Calculated properties

SrLa2YRu [P4/mmm]; r²SCAN; nearest-neighbour La–Ru distance: 2.81 Å; nearest-neighbour Y–Ru distance: 2.84 Å; nearest-neighbour Sr–Y distance: 3.97 Å
CmIn [#123]; r²SCAN; formation energy: -0.52 eV per atom
Ca₂NiZn₂ [#12]; r²SCAN (remark: metallic, and in good metals electrons carry most of the heat); ratio of bulk to shear moduli (K/G): 2.52; longitudinal sound velocity v_L: 4.11 km/s; v_t: 2.09 km/s; average sound velocity: 2.34 km/s; characteristic Debye temperature Θ: 250 K; κ_ph,min: 0.59 W/mK
Ba₂Mg₇ [#166]; r²SCAN; bulk modulus K: 26 GPa